crystal & symmetry & system & method & result & measured \\
\hline
calcite CaCO$_{3}$ & - & - & HSE & theoretical smallest direct gap 7.266 eV & - \\
Mg$_{3}$HgSe$_{2}$Te$_{2}$ & P3m1 & - & HSE & theoretical smallest direct gap 1.440 eV; hole mass (harmonic mean over directions) 0.291 m_e & - \\
wurtzite MgSe & - & -3% biaxial strain in the (10-10) plane & BLYP & theoretical smallest direct gap 2.632 eV & unstrained MgSe (zinc blende, F-43m): band gap = 4.05 eV (300 K) \\
alpha-SrSiO$_{3}$ & C2/c & +1.6% biaxial strain in the (100) plane, other dimensions held & vdW-DF-C09 & theoretical smallest direct gap 4.595 eV & - \\
RbNbO$_{3}$ & R3m & - & r²SCAN0 & theoretical smallest direct gap 6.000 eV & - \\
AlBAs$_{2}$ & P-4m2 & - & HSE & theoretical smallest direct gap 1.417 eV & - \\
BaSrAuP & F-43m & - & HSE & theoretical smallest direct gap 1.351 eV; hole mass (harmonic mean over directions) 0.243 m_e; shear modulus (Hill average) 23.71 GPa; Young's modulus (Hill average) 60.06 GPa; elastic constant C11 94.59 GPa; elastic constant C12 17.06 GPa & - \\
Hg$_{2}$Be$_{4}$S$_{3}$Se$_{3}$ & P3m1 & - & SOGGA & theoretical smallest direct gap 1.009 eV & - \\